{"formula": "MgZnCdO₃", "sg": "No. 1", "xc": "WC", "excess enthalpy over a mechanical mixture of Cc MgZn₂O₃ and Cc MgCd₂O₃ [meV atom⁻¹]": 7.559}